Calculated properties

With r²SCAN with HSE06 band edges, we obtain for a Ga self-interstitial in Sr5Ga6O14 (#14) (under the most favorable growth conditions for the defect) (remark: further charges may be stable) a defect formation energy of the +1 charge state for EF at the valence band edge of -0.14 eV. With r2SCAN, we obtain for Ti6PtBi2 (#189) a zz component of the Pt electric-field-gradient tensor in its principal axis system of 24.1 ×10²¹ V/m² and a Pt-site field-gradient asymmetry parameter of 0.07. Calculations on Y2ZrCo2 (#127) with r2SCAN yield a mean spins by Hirshfeld partitioning (Co) of 0.93 μB. With r²SCAN + SOC, we obtain for AcSnRuO6 (#163) a magnetocrystalline anisotropy K of 0.21 MJ/m³ and a magnetocrystalline anisotropy (MCA) of 0.17 meV per magnetic atom. With HSE06 + SOC, we obtain for mobile holes (h⁺) in Hg3SiS2F6 (#164) a peak τ-scaled power factor σS²/τ at 300 K of 14 ×10¹⁰ W/(m K² s), a peak τ-scaled power factor σS²/τ at 600 K of 28 ×10¹⁰ W/(m K² s) and a peak τ-scaled power factor σS²/τ at 900 K of 35 ×10¹⁰ W/(m K² s). Calculations on the 197Au Mössbauer effect in Cu2AgAu2 (#127) with r2SCAN yield a Mössbauer quadrupole splitting of gold of 1.68 mm/s, a zz component of the Au electric-field-gradient tensor in its principal axis system of 13.8 ×10²¹ V/m² and an Au-site field-gradient asymmetry parameter of 0.99. With r2SCAN, we obtain for Mg2Ir2B (#71) a size of the Ir NMR quadrupolar coupling CQ of 616 MHz and a maximum iridium nuclear quadrupole resonance (NQR) frequency of 325 MHz. With HSE06 + SOC, we obtain for mobile holes (h⁺) in WAl5 (#182) a peak τ-scaled power factor σS²/τ at 300 K of 0.027 ×10¹⁰ W/(m K² s). With HSE06, we obtain for Rb2CeScSe4 (P2/m) a calculated Eg of 2.51 eV. With r²SCAN+rVV10, we obtain for CsHgZnCl5 (#15) a zz component of the Hg electric-field-gradient tensor in its principal axis system of -24.3 ×10²¹ V/m² and a Hg-site field-gradient asymmetry parameter of 0.62. Calculations on Ba6As2P (#14) with r²SCAN+rVV10 yield a total magnetic moment per atom of 0.00 μB/atom. Calculations on Li3Co2Fe2O8 (#2) with r²SCAN+U yield a DOS effective mass md* of the conduction band of 9.3 m₀, a CB effective density of states at 300 K of 7.1e+20 cm^-3, an energy separation to the next conduction band of the same spin of 0.01 eV, an effective mass of holes of 3.7 m₀, a density of states effective mass of holes of 4.9 m₀ and a Nv at 300 K of 2.8e+20 cm^-3. With r²SCAN+rVV10 with HSE06 band edges, we obtain for the Cmcm MgTi2O5(001)/Fm-3m PbS(111) heterointerface (remark: this method missed its lab check) an electron barrier from PbS into MgTi2O5 of 1.52 eV. Calculations on SnGe3S4 (#6) with r²SCAN+rVV10 and r²SCAN yield a hole polaron effective mass of 0.86 m₀. Calculations on V4Co5 (#139) with r²SCAN + SOC yield a magnetocrystalline anisotropy K of 0.0035 MJ/m³ and a magnetocrystalline anisotropy (MCA) of 0.0006 meV per magnetic atom. Calculations on the Fd-3m C(110)/Aea2 Si2CN4(100) heterointerface with r²SCAN+rVV10 with HSE06 band edges (remark: this method missed its lab check) yield an electron barrier from Si2CN4 into C of 1.00 eV. With r2SCAN, we obtain for Y2IrAuC (P4/mmm) a zz component of the Ir electric-field-gradient tensor in its principal axis system of -68.2 ×10²¹ V/m², an Ir-site field-gradient asymmetry parameter of 0.00, a size of the Ir NMR quadrupolar coupling CQ of 1346 MHz and a maximum iridium nuclear quadrupole resonance (NQR) frequency of 673 MHz. Calculations on YFeGa (#12) with r²SCAN + SOC yield an yttrium orbital moment m_orb for the [−0.08 0 1] spin direction of -0.006 Bohr magnetons, an iron orbital moment m_orb for the [−0.08 0 1] spin direction of 0.052 Bohr magnetons, a gallium orbital moment m_orb for the [−0.08 0 1] spin direction of -0.002 Bohr magnetons, an yttrium orbital moment m_orb for the [1 0 0.82] spin direction of -0.005 Bohr magnetons, an iron orbital moment m_orb for the [1 0 0.82] spin direction of 0.048 Bohr magnetons and a gallium orbital moment m_orb for the [1 0 0.82] spin direction of 0.001 Bohr magnetons. Calculations on TaMnFeGe (#216) with r2SCAN yield an electron polaron effective mass of 0.42 m₀. With r2SCAN, we obtain for the 193Ir Mössbauer effect in Ni2IrGa (#123) a Mössbauer quadrupole splitting of iridium of -2.85 mm/s, a zz component of the Ir electric-field-gradient tensor in its principal axis system of -18.5 ×10²¹ V/m² and an Ir-site field-gradient asymmetry parameter of 0.00. With r2SCAN, we obtain for the 197Au Mössbauer effect in Y6Au2Se3S (#12) a Mössbauer quadrupole splitting of gold of -2.93 mm/s, a zz component of the Au electric-field-gradient tensor in its principal axis system of -25.8 ×10²¹ V/m² and an Au-site field-gradient asymmetry parameter of 0.66. With r2SCAN, we obtain for In7Ga3 (P-1) a distance to the convex hull of 51 meV atom⁻¹. Calculations on conduction electrons in Ba5Bi2O2 (#123) with r²SCAN + SOC (remark: The undoped crystal's own electrons and holes change the coefficient by 10 μV/K or more up to 10¹⁸ per cm³ at 300 K, up to 10¹⁹ at 600 K and up to 10²⁰ at 900 K, and the second set's often at heavier doping and lower temperature too. Those values, of which some even have their sign reversed, hang on the gap, and on giving electrons and holes the same relaxation time. r2SCAN usually makes a gap too narrow. HSE06 gives these bands a gap of 0.16 eV) yield a Seebeck coefficient S at T = 900 K and doping concentration 1e+18 cm⁻³ of 8 μV/K. With r2SCAN, we obtain for Fe2RhPt3 (Cmmm) a Rh-site field-gradient asymmetry parameter of 0.70. Calculations on Ba2Sb2O2Se3 (#12) with r²SCAN + SOC (remark: The undoped crystal's own electrons and holes change the coefficient by 10 μV/K or more up to 10¹⁸ per cm³ at 900 K, and the second set's often at heavier doping and lower temperature too. Those values hang on the gap, and on giving electrons and holes the same relaxation time. r2SCAN usually makes a gap too narrow. HSE06 gives these bands a gap of 1.39 eV) yield an intrinsic thermopower at 900 K of -17 μV/K. Calculations on Sc5PdAu4 (#123) with r2SCAN yield a Pd-site field-gradient asymmetry parameter of 0.00, a size of the Pd NMR quadrupolar coupling CQ of 0.821 MHz and a maximum palladium nuclear quadrupole resonance (NQR) frequency of 0.246 MHz. With r2SCAN, we obtain for CrNi7 (#123) a width of the energy range where the principal components of Re ε differ in sign of 0.00 eV. With HSE06 + SOC, we obtain for conduction electrons in Nb2PdS6 (#12) a Seebeck coefficient S at T = 900 K and doping concentration 1e+19 cm⁻³ of -4 μV/K. With r²SCAN with HSE06 band edges, we obtain for a Cd-for-Ag substitution in AgSO3F (#4) (2a site (0.21, 0.53, 0.22), most favorable growth conditions for the defect) a defect formation energy of the +1 charge state for EF at the valence band edge of -0.86 eV. Calculations on the 197Au Mössbauer spectrum of AuInO2 (P63/mmc) with r2SCAN yield a Mössbauer quadrupole splitting of gold of -3.01 mm/s, a zz component of the Au electric-field-gradient tensor in its principal axis system of -28.4 ×10²¹ V/m² and an Au-site field-gradient asymmetry parameter of 0.00. Calculations on a missing O atom in CsCdP3O9 (#62) (4c position, (x, y, z) = (0.36, 0.25, 0.57)) with HSE06 (remark: further charges may be stable) yield a trap level Et − Ev (2+/0) of 2.25 eV and a trap depth Ec − Et (2+/0) of 4.17 eV. Calculations on SrBiS2F (#129) with HSE06 + SOC yield an intrinsic thermopower at 300 K of -281 μV/K.